First-principles data

clean Si(100)-p(2×2) buckled-dimer surface after addition of 1.7 HCl per nm², recoil ejection of SiCl from the surface, SiCl with 3 Si-Si bonds to the surface given 9.443 eV of translational energy straight out along the normal, its Si starting 1.94 Å under the highest atom, single run in a 1.18 nm² cell at 0 K by r²SCAN molecular dynamics → normal component of the SiCl kinetic energy after 124 fs 0.57 eV, normal component of the SiCl kinetic energy after 168 fs 0.35 eV
[Pt(NH3)3(OH)]⁺ cation in water, SP-4 geometry, singlet spin state by B3LYP-D4/C-PCM with no outer waters → shortest bond length from Pt to ammonia 2.067 Å, longest Pt–NH3 bond distance 2.080 Å, length of the Pt–O(H) bond 2.019 Å
α-quartz SiO2 (P3221), S on O's site next to a vacancy of O, charge +1, spin 1/2, about C1 symmetry by r²SCAN on HSE06 geometries (remark: this charge is never the stable one) → total spin population on the O atoms 0.21 electrons, total spin population on the S atoms 0.10 electrons, total spin population on the Si atoms 0.69 electrons
Rh(acac)(CO)2 adsorbed on Rh(211) precovered with 5.6 CH3 per nm², 1.78 nm² cell, acac: acetylacetonate by rev-vdW-DF2 (remark: this method missed its lab check on clean surfaces) → surface binding energy of the adsorbate, E_b (negative if bound) -2.34 eV